## m-HfO2, Ti substitutional on Hf (TiHf), lowest-energy configuration for each charge state
hybrid DFT (HSE06) results
remark: not checked against measurements
relaxation volume in charge state -1 with the Fermi level at the valence band maximum: -1.5 Å^3
trace of the relaxation volume tensor for q = -1, E_F at the CBM: -1.5 Å^3